reaction Ni(tmeda)(C2H5)Cl* → Ni(tmeda)Cl* + C2H5* on Al-terminated Ni2Al3(10-11), tmeda: tetramethylethylenediamine
functional: harmonic transition-state theory on RPBE//rev-vdW-DF2
remark: a bond is so stretched that an adsorbate may be little more than its pieces; a pose with a barely broken bond is lower
log10 of the forward rate constant in s⁻¹ at 200 °C: 9.6
log10 of the forward rate constant in s⁻¹ at 300 °C: 10.1
log10 of the forward rate constant in s⁻¹ at 400 °C: 10.6

reaction Mo(PhEt)2* → Mo(cyclo[C(CHCH3)CHCHCHCHCH])(PhEt)* + H* on Mo(110) precovered with 0.6 PhEt per nm², 1.75 nm² cell, PhEt: ethylbenzene
functional: harmonic transition-state theory on optB88-vdW//rev-vdW-DF2
remark: the same calculation in rev-vdW-DF2 missed its lab check on clean surfaces' barriers; may be too fast, as any rise to the separated fragments isn't counted
log10 of the forward rate constant in s⁻¹ at 200 °C: 9.9
log10 of the forward rate constant in s⁻¹ at 300 °C: 10.5
log10 of the forward rate constant in s⁻¹ at 400 °C: 11.0

H elimination from adsorbed SiH₄ to adsorbed SiH₃ on Si-terminated PtSi(011) (lattice axes b < a < c) carrying 15.8 preadsorbed Si/nm², 1.58 nm² surface supercell
functional: harmonic transition-state theory on r²SCAN+rVV10//rev-vdW-DF2
remark: the same calculation in rev-vdW-DF2 missed its lab check on clean surfaces' barriers; the search may have missed a lower arrangement of the layer
log10 of the forward rate constant in s⁻¹ at 200 °C: 6.3
log10 of the forward rate constant in s⁻¹ at 300 °C: 7.1
log10 of the forward rate constant in s⁻¹ at 400 °C: 7.7
log10 of the probability of reaction per surface impingement from the gas at 300 °C: -4.6

*AlH(CH₃)₂ → *AlH(CH₃) + *CH₃ on NiAl(110) (Al/Ni-terminated, Ni precoverage 22.4 nm⁻²), 0.94 nm² surface supercell
functional: harmonic transition-state theory on RPBE//rev-vdW-DF2
remark: the surface itself rearranges; the program warned about an electronic state; the layer rearranges into a higher form than its reference, and a lower one may exist; an adsorbed state may be short-lived; it may split as it lands
log10 of the forward rate constant in s⁻¹ at 200 °C: 3.9
log10 of the forward rate constant in s⁻¹ at 300 °C: 5.5
log10 of the forward rate constant in s⁻¹ at 400 °C: 6.7

reaction Ir(EtCp)(chd)* + O* → Ir(EtCp)* + cyclo[CH(O)CHCH2CH2CHCH]* on Ir(111) precovered with 5.0 O per nm², 1.61 nm² cell, chd: 1,3-cyclohexadiene
functional: harmonic transition-state theory on rev-vdW-DF2
remark: this method missed its lab check on clean surfaces' barriers; an adsorbed state may be short-lived; the barrier may be too high, as the path starts above the reactants' lowest state; a lower path, on which other bonds change too, may exist; the barrier may be too low, as DFT didn't follow the whole path; the path may rise further; only an estimate, as no saddle converged; may be too fast, as any rise to the separated fragments isn't counted
log10 of the forward rate constant in s⁻¹ at 200 °C, per site at unit coverages: -12.6
log10 of the forward rate constant in s⁻¹ at 300 °C, per site at unit coverages: -8.1
log10 of the forward rate constant in s⁻¹ at 400 °C, per site at unit coverages: -4.9

surface reaction RhCl(CO)₂_ads → Rh(CO)₂_ads + Cl_ads on single-crystal Rh(100)
functional: harmonic transition-state theory on RPBE//rev-vdW-DF2
remark: it probably has a faster way to split
log10 of the forward rate constant in s⁻¹ at 200 °C: 10.9
log10 of the forward rate constant in s⁻¹ at 300 °C: 11.2
log10 of the forward rate constant in s⁻¹ at 400 °C: 11.3
log₁₀(k_−1/s⁻¹), reverse step, per site with θ = 1 for each reacting adsorbate, T = 300 °C: 7.6
log10 of the probability of reaction per surface impingement from the gas at 300 °C: 0.0

decomposition of chemisorbed or physisorbed CH₃N(CH)CH₂ to surface-bound CH₃N(CH)CH and H on Al/Ru-terminated RuAl(110)
functional: harmonic transition-state theory on optB88-vdW//rev-vdW-DF2
remark: the same calculation in rev-vdW-DF2 missed its lab check on barriers
log10 of the forward rate constant in s⁻¹ at 200 °C: 9.8
log10 of the forward rate constant in s⁻¹ at 300 °C: 10.3
log10 of the forward rate constant in s⁻¹ at 400 °C: 10.6
log₁₀(k_−1/s⁻¹), reverse step, per site with θ = 1 for each reacting adsorbate, T = 300 °C: 6.7

splitting of surface-bound Si₂H₆ into adsorbed SiH₃SiH₂ and one hydrogen adatom on the silicon-terminated (112) face of tetragonal MoSi₂ precovered with 16.9 fluorine atoms per square nanometer, 1.24 nm² surface supercell
functional: harmonic transition-state theory on optB88-vdW//rev-vdW-DF2
remark: the same calculation in rev-vdW-DF2 missed its lab check on clean surfaces' barriers; the surface itself rearranges; the layer has a lower arrangement that the search missed; the layer rearranges into a higher form than its reference, and a lower one may exist; may include a further rebuilding of the surface
log10 of the forward rate constant in s⁻¹ at 200 °C: -2.0
log10 of the forward rate constant in s⁻¹ at 300 °C: 0.3
log10 of the forward rate constant in s⁻¹ at 400 °C: 1.9

decomposition of chemisorbed or physisorbed SiClI₃ to surface-bound SiI₃ and Cl on Co/Si-terminated CoSi₂(110)
functional: harmonic transition-state theory on rev-vdW-DF2
remark: this method missed its lab check on barriers; a lower path, on which other bonds change too, may exist
log10 of the forward rate constant in s⁻¹ at 200 °C: 8.0
log10 of the forward rate constant in s⁻¹ at 300 °C: 8.9
log10 of the forward rate constant in s⁻¹ at 400 °C: 9.5
log₁₀(k_−1/s⁻¹), reverse step, per site with θ = 1 for each reacting adsorbate, T = 300 °C: -1.0
log10 of the probability of reaction per surface impingement from the gas at 300 °C: 0.0

the reaction CH2CCHCCH2* → CH2CCCCH2* + H* on Sc/Si-terminated ScSi(010) (axes c < a < b)
functional: harmonic transition-state theory on rev-vdW-DF2
remark: this method missed its lab check on barriers
log10 of the forward rate constant in s⁻¹ at 200 °C: -0.2
log10 of the forward rate constant in s⁻¹ at 300 °C: 2.2
log10 of the forward rate constant in s⁻¹ at 400 °C: 3.8
log₁₀(k_−1/s⁻¹), reverse step, per site with θ = 1 for each reacting adsorbate, T = 300 °C: 2.3

the reaction CH3CH(CH3)OH* → CH3CH(CH2)OH* + H* on Ru(0001) precovered with 1.9 chd per nm², 1.59 nm² cell, chd: 1,3-cyclohexadiene
functional: harmonic transition-state theory on r²SCAN+rVV10//rev-vdW-DF2
remark: the same calculation in rev-vdW-DF2 missed its lab check on clean surfaces' barriers; may be too fast, as any rise to the separated fragments isn't counted
log10 of the forward rate constant in s⁻¹ at 200 °C: 5.9
log10 of the forward rate constant in s⁻¹ at 300 °C: 7.0
log10 of the forward rate constant in s⁻¹ at 400 °C: 7.8

reaction Si(CH3)(N(CH3)2)* → SiN(CH3)2* + CH3* on W(110)
functional: harmonic transition-state theory on RPBE//rev-vdW-DF2
log10 of the forward rate constant in s⁻¹ at 200 °C: -0.3
log10 of the forward rate constant in s⁻¹ at 300 °C: 2.0
log10 of the forward rate constant in s⁻¹ at 400 °C: 3.5
log₁₀(k_−1/s⁻¹), reverse step, per site with θ = 1 for each reacting adsorbate, T = 300 °C: -3.2

dissociation of adsorbed AlH₂F into AlHF* and H* on Al-terminated ZrAl₃(110) (D0₂₃ structure)
functional: harmonic transition-state theory on r²SCAN+rVV10//rev-vdW-DF2
remark: the same calculation in rev-vdW-DF2 missed its lab check on barriers
log10 of the forward rate constant in s⁻¹ at 200 °C: 10.3
log10 of the forward rate constant in s⁻¹ at 300 °C: 10.9
log10 of the forward rate constant in s⁻¹ at 400 °C: 11.3
log₁₀(k_−1/s⁻¹), reverse step, per site with θ = 1 for each reacting adsorbate, T = 300 °C: 11.8
log10 of the probability of reaction per surface impingement from the gas at 300 °C: 0.0

the reaction Al(CH3)3Cl* → Al(CH3)3* + Cl* on Al/Cu-terminated η2-CuAl(001) (axes b < c < a)
functional: harmonic transition-state theory on RPBE//rev-vdW-DF2
remark: the saddle has no imaginary mode on a rigid slab; an earlier saddle may be higher
log10 of the forward rate constant in s⁻¹ at 200 °C: 6.2
log10 of the forward rate constant in s⁻¹ at 300 °C: 7.1
log10 of the forward rate constant in s⁻¹ at 400 °C: 7.7
log₁₀(k_−1/s⁻¹), reverse step, per site with θ = 1 for each reacting adsorbate, T = 300 °C: 5.8

reaction TiCpCl3* → TiCpCl2* + Cl* on Al-terminated Al3Ti(110) precovered with 17.1 H per nm², 1.4 nm² surface supercell
functional: harmonic transition-state theory on rev-vdW-DF2
remark: this method missed its lab check on clean surfaces' barriers; the layer rearranges into a higher form than its reference, and a lower one may exist; the search may have missed a lower arrangement of the layer; may be too fast, as any rise to the separated fragments isn't counted
log10 of the forward rate constant in s⁻¹ at 200 °C: 10.4
log10 of the forward rate constant in s⁻¹ at 300 °C: 10.8
log10 of the forward rate constant in s⁻¹ at 400 °C: 11.1

surface reaction POF₃_ads → PF₂O_ads + F_ads on single-crystal Pt(111)
functional: harmonic transition-state theory on r²SCAN+rVV10//rev-vdW-DF2
remark: the same calculation in rev-vdW-DF2 missed its lab check on barriers; the saddle is mainly another motion than the bond's breaking
log10 of the forward rate constant in s⁻¹ at 200 °C: 5.0
log10 of the forward rate constant in s⁻¹ at 300 °C: 6.0
log10 of the forward rate constant in s⁻¹ at 400 °C: 6.7
log₁₀(k_−1/s⁻¹), reverse step, per site with θ = 1 for each reacting adsorbate, T = 300 °C: 6.8
log10 of the probability of reaction per surface impingement from the gas at 300 °C: -5.6

Ni(CH₂CHCH₂)₂* dissociation to Ni(CH₂CHCH₂)* and CH₂CHCH₂* on Si-precovered, Si-terminated NiSi₂(111) (15.6 added atoms/nm²), 1.15 nm² surface supercell
functional: harmonic transition-state theory on r²SCAN+rVV10//rev-vdW-DF2
remark: the same calculation in rev-vdW-DF2 missed its lab check on clean surfaces' barriers; may be too fast, as any rise to the separated fragments isn't counted
log10 of the forward rate constant in s⁻¹ at 200 °C: 12.1
log10 of the forward rate constant in s⁻¹ at 300 °C: 12.3
log10 of the forward rate constant in s⁻¹ at 400 °C: 12.4
log10 of the probability of reaction per surface impingement from the gas at 300 °C: 0.0

reaction Sc(MeCp)3* → Sc(cyclo[C(CH2)CHCHCHCH])(MeCp)2* + H* on Al/Sc-terminated Al3Sc(111) precovered with 15.3 Al per nm², 2.03 nm² surface supercell
functional: harmonic transition-state theory on rev-vdW-DF2
remark: this method missed its lab check on clean surfaces' barriers; the surface itself rearranges; may be too fast, as any rise to the separated fragments isn't counted
log10 of the forward rate constant in s⁻¹ at 200 °C: 2.8
log10 of the forward rate constant in s⁻¹ at 300 °C: 4.5
log10 of the forward rate constant in s⁻¹ at 400 °C: 5.7
log10 of the probability of reaction per surface impingement from the gas at 300 °C: -2.1

SiH₃Cl* → SiH₂Cl* + H* step on Ni/Si-terminated NiSi(111) carrying 1.9 preadsorbed N,N'-dimethylacetamidinate (Me-amd) ligands per nm², 1.54 nm² cell, Me-amd: N,N'-dimethylacetamidinate
functional: harmonic transition-state theory on rev-vdW-DF2
remark: this method missed its lab check on clean surfaces' barriers; an adsorbed state may be short-lived; the layer rearranges into a higher form than its reference, and a lower one may exist; the search may have missed a lower arrangement of the layer; the barrier may be too low, as DFT didn't follow the whole path; getting through the layer probably has a higher barrier
log10 of the forward rate constant in s⁻¹ at 200 °C: 10.8
log10 of the forward rate constant in s⁻¹ at 300 °C: 10.9
log10 of the forward rate constant in s⁻¹ at 400 °C: 11.0

elementary step CHCHCHCHC* → CCHCHCHC* + H* on the Al/Cu-terminated θ-CuAl₂(101) surface
functional: harmonic transition-state theory on r²SCAN+rVV10//rev-vdW-DF2
remark: the same calculation in rev-vdW-DF2 missed its lab check on barriers; the surface itself rearranges
log10 of the forward rate constant in s⁻¹ at 200 °C: 0.5
log10 of the forward rate constant in s⁻¹ at 300 °C: 2.7
log10 of the forward rate constant in s⁻¹ at 400 °C: 4.3
log₁₀(k_−1/s⁻¹), reverse step, per site with θ = 1 for each reacting adsorbate, T = 300 °C: 3.6

the reaction Mo(NH3)(PF3)4* → Mo(PF3)4* + NH3* on Mo/N-terminated β-Mo2N(001)
functional: harmonic transition-state theory on RPBE//rev-vdW-DF2
remark: further bonds break past the saddle
log10 of the forward rate constant in s⁻¹ at 200 °C: 6.3
log10 of the forward rate constant in s⁻¹ at 300 °C: 7.5
log10 of the forward rate constant in s⁻¹ at 400 °C: 8.3

the reaction NbCp2* → Nb(cyclo[CCHCHCHCH])(Cp)* + H* on Si-terminated NbSi2(10-12)
functional: harmonic transition-state theory on r²SCAN+rVV10//rev-vdW-DF2
remark: the same calculation in rev-vdW-DF2 missed its lab check on barriers; an adsorbate's ring lies on the surface, and has nearly left its metal
log10 of the forward rate constant in s⁻¹ at 200 °C: 10.0
log10 of the forward rate constant in s⁻¹ at 300 °C: 10.6
log10 of the forward rate constant in s⁻¹ at 400 °C: 11.1

reaction Hf(N(CH3)2)2(NH2)(Cp)* → Hf(N(CH3)2)2Cp(NH)* + H* on Hf/N-terminated HfN(100)
functional: harmonic transition-state theory on rev-vdW-DF2
remark: this method missed its lab check on barriers; the barrier may be too low, as DFT didn't follow the whole path
log10 of the forward rate constant in s⁻¹ at 200 °C: 5.4
log10 of the forward rate constant in s⁻¹ at 300 °C: 6.8
log10 of the forward rate constant in s⁻¹ at 400 °C: 7.8
log₁₀(k_−1/s⁻¹), reverse step, per site with θ = 1 for each reacting adsorbate, T = 300 °C: 0.2

the reaction CH3C(CH2)(CH3)N* → CH3C(CH2)CH3* + N* on Si-terminated Mo3Si(110) precovered with 14.8 Si per nm², 1.35 nm² cell
functional: harmonic transition-state theory on r²SCAN+rVV10//rev-vdW-DF2
remark: the same calculation in rev-vdW-DF2 missed its lab check on clean surfaces' barriers; the surface itself rearranges; an adsorbed state may be short-lived; the layer has a lower arrangement that the search missed; the layer rearranges into a lower form than its reference; the barrier may be too low, as DFT didn't follow the whole path
log10 of the forward rate constant in s⁻¹ at 200 °C: 6.7
log10 of the forward rate constant in s⁻¹ at 300 °C: 8.1
log10 of the forward rate constant in s⁻¹ at 400 °C: 9.1